[GGA-PBEsol] Sc₂YAlN₄ (Cm, no. 8): average distance from the Y site to its 6 nearest neighbors = 2.339 Å
[r²SCAN] Sc6YGaN8 (C2): average distance from the Y site to its 6 nearest neighbors = 2.327 Å
[GGA-PBEsol] Sr₂YRuO₆ (strontium yttrium ruthenate) (C2/m, no. 12): average distance from the Y site to its 6 nearest neighbors = 2.202 Å
[GGA-PBEsol] Y₄GeAsSe₂ (P2/m, no. 10): average distance from the Y site to its 6 nearest neighbors = 2.876 Å
[GGA-PBEsol] ScYSe3 (P21/m): average distance from the Y site to its 6 nearest neighbors = 2.853 Å
[GGA-PBEsol] Y₄SnPTe₂ (P2/m, no. 10): average distance from the Y site to its 6 nearest neighbors = 3.000 Å